crystal & space group & functional & relaxation strain of the exfoliated layer [%] & interlayer distance in the bulk crystal [Å] & shortest interlayer contact [Å] \\
\hline
dicalcium nitride (Ca₂N) & R3̄m & r2SCAN+rVV10 & 0.4 & 6.40 & 4.42 \\